Calculated properties

tetragonal NbRh2Hg [I4/mmm], +2% (001) biaxial strain
functional: BEEF-vdW
density of states N(E) averaged over approximately EF ± 0.2 eV: 0.466 states/eV per atom
Fermi-surface average of vF: 4.719 10⁵ m/s
E_strained − E_unstrained: 6.635 meV per atom
mean biaxial stress (tension positive): 3.261 GPa

Hg6SeSTe4 [C2]
functional: DFT (PBEsol)
formation energy per atom: -0.1 eV/atom

orthorhombic Rb2LiBi [Cmcm]
functional: HSE06 hybrid DFT
remark: without LO-TO splitting
highest optical phonon frequency at Γ: 410 cm-1

tetragonal ZnCd2HgS4 [P-42m]
functional: GLLB-SC
harmonic average of the effective mass of holes over crystal directions: 0.375 mₑ